LaBi3Ge3Se9S3 (R3c) by DFT-HSE06 → HSE06-calculated scattering efficiency S of the strongest Raman band above 50 cm⁻¹ 5106.8 10⁻⁹ per cm and steradian, HSE06-calculated total Raman efficiency S_tot for shifts above 50 cm⁻¹ without LO lines 45406.3 10⁻⁹ per cm and steradian, integrated intensity of the strongest Raman mode normalized to the total spectral area, calculated with HSE06 11 %, HSE06 maximum zone-center phonon frequency without the non-analytical term correction 389 cm^-1